* Hf2TaC3 (I4/mmm, #139), neutral V_Ta, supercell size: 30 atoms: DFT (PBEsol) density of states within about 0.4 eV of the Fermi energy 0.228 states/eV per atom
* AuInGa (F-43m, #216), Pb_In, 1 in every 8 substituted: DFT (PBE) (remark: doubtful) density of states within about 0.4 eV of the Fermi energy 0.311 states/eV per atom
* α-chromium, substitutional vanadium atom, 12.5% V substitution: optB86b-vdW (remark: doubtful) density of states within about 0.4 eV of the Fermi energy 0.659 states/eV per atom
* Co5Pt4Pd (P4/mmm), Au substituting for Pt (site 1 of 2), 12.5% Au: DFT (PBEsol) density of states within about 0.4 eV of the Fermi energy 1.211 states/eV per atom, spin polarization P close to the Fermi level -63.19 %, net spin magnetic moment per cell 21.66 μB, maximum site-projected spin moment 1.852 μB